Computed values

formula & space group & system & method & remark & result \\
\hline
Sc2Ta3Ge4(010) surface & Pnma, #62 & - & DFT-r2SCAN & on (010), with the saddle 0.83 eV below the gas & DFT-r2SCAN reaction barrier for H2O dissociation starting from the free molecule and clean surface 0.00 eV \\
ThGe2 & Cmmm & (010) surface & DFT-r2SCAN & on (010), with the saddle 0.42 eV below the gas & DFT-r2SCAN reaction barrier for H2O dissociation starting from the free molecule and clean surface 0.00 eV \\
NdNiIn4 & Cmcm & (112) surface & DFT-r2SCAN & on (112), with the saddle 0.27 eV below the gas & DFT-r2SCAN reaction barrier for H2O dissociation starting from the free molecule and clean surface 0.00 eV \\
TiSi2-type titanium digermanide(311) surface & - & - & DFT-r2SCAN & on (311), with the saddle 0.50 eV below the gas & DFT-r2SCAN reaction barrier for H2O dissociation starting from the free molecule and clean surface 0.00 eV \\
Nb7Ru6B8(12-31) surface & P6/m, #175 & - & DFT-r2SCAN & on (12−31), with the saddle 0.73 eV below the gas & DFT-r2SCAN reaction barrier for H2O dissociation starting from the free molecule and clean surface 0.00 eV \\
Ti8Ga4CN3(10-10) surface & P-3m1, #164 & - & DFT-r2SCAN & on (10−10), with the saddle 0.55 eV below the gas & DFT-r2SCAN reaction barrier for H2O dissociation starting from the free molecule and clean surface 0.00 eV \\
Ti2TaSi2(211) surface & P4/mbm, #127 & - & DFT-r2SCAN & on (211), with the saddle 1.03 eV below the gas & DFT-r2SCAN reaction barrier for H2O dissociation starting from the free molecule and clean surface 0.00 eV \\
La2Ni4GeSb3(112) surface & P-4m2, #115 & - & DFT-r2SCAN & on (112), with the saddle 0.35 eV below the gas & DFT-r2SCAN reaction barrier for H2O dissociation starting from the free molecule and clean surface 0.00 eV \\
MgZrAg(001) surface & P4/nmm, #129 & - & DFT-r2SCAN & on (001), with the saddle 0.18 eV below the gas & DFT-r2SCAN reaction barrier for H2O dissociation starting from the free molecule and clean surface 0.00 eV \\
B2 RhIn(210) surface & - & - & DFT-r2SCAN & on (210), nearest to Rh & DFT-r2SCAN reaction barrier for H2O dissociation starting from the free molecule and clean surface 0.30 eV; r²SCAN barrier height ΔE‡ for dissociating adsorbed H2O 0.76 eV; r2SCAN transition-state energy for H2O dissociation 0.3 eV \\
Sr4CuGa3(001) surface & Pmm2, #25 & - & DFT-r2SCAN & on the second side of (001), with the saddle 0.67 eV below the gas & DFT-r2SCAN reaction barrier for H2O dissociation starting from the free molecule and clean surface 0.00 eV \\
Hf6N(11-22) surface & P-31c, #163 & - & DFT-r2SCAN & on (11−22), with the saddle 0.88 eV below the gas & DFT-r2SCAN reaction barrier for H2O dissociation starting from the free molecule and clean surface 0.00 eV \\